Computed values

CrNbO4 (space group Imm2) by DFT-PBE → harmonic mean of the directional hole effective masses 2.014 m_0, maximum spin magnetic moment on a single atom 2.669 Bohr magnetons
inverse perovskite Sc₃AlN, at the lattice parameters of Sc₃InN by MACE-MPA-0 (machine-learned potential) → bulk modulus K 87 GPa